Computed values

With HSE06 on r2SCAN geometries, we obtain for an O atom (neighbours Zn at 2.04 Å (which has 4 O), In at 2.17 Å (5 O), In at 2.22 Å (5 O), In at 2.30 Å (4 O); 2.48 Å from the defect) at an O vacancy (charge +1; the missing O was bonded to 3 In; nearest metals In at 2.1 Å, In at 2.3 Å, In at 2.4 Å, Ga at 3.6 Å and Zn at 3.7 Å) in a-InGaZnO4 at a low density of 5.53 g/cm³ (remark: a learned potential made the glass; this form is never the stable one in HSE06) a net s spin on the atom (in its PAW sphere) of 0.012 electrons and a net p spin on the atom (in its PAW sphere) of 0.061 electrons.
Calculations on H at an interstitial site (H_i) in zircon (ZrSiO4) (lowest-energy configuration for each charge state) with DD-r2SCAN (remark: not checked against measurements) yield a relaxation volume (charge -1, Fermi level at the valence band top) of 2.7 Å³, a relaxation volume (charge -1, Fermi level at the conduction band bottom) of -1.6 Å³, a slope of the formation energy with tensile biaxial strain in the (001) plane (charge -1, Fermi level at the valence band top) of 27 meV/%, a slope of the formation energy with tensile strain under uniaxial stress along [100] (charge -1, Fermi level at the valence band top, minimum over orientations) of -10 meV/% and a slope of the formation energy with tensile strain under uniaxial stress along [100] (charge -1, Fermi level at the valence band top, maximum over orientations) of 36 meV/%.
Calculations on the gas-phase reaction SiHCl3 + H2O → SiHCl2(OH) + HCl with PBE0-D3(BJ) (remark: not checked against measurements; the barrier from the reactants' complex may be much higher) yield an activation enthalpy at 298 K (one step, from separated reactants) of 64.9 kJ/mol and an activation entropy at 298 K and 1 bar (one step, from separated reactants) of -145 J/(mol K).
With optB88-vdW//rev-vdW-DF2, we obtain for C2 adsorbed on Co/Si-terminated CoSi2(110) (remark: the same calculation in rev-vdW-DF2 missed its lab check) a formation energy (against CH4(g) and H2(g)) of 3.76 eV.